[PBE] Al2GaPtRu2 (Cmmm, no. 65), fixed PtNi2GaAl2 cell: nearest-neighbor distance averaged over all atoms = 2.539 Å, mean Ru-site bond distance (CN = 14) = 2.747 Å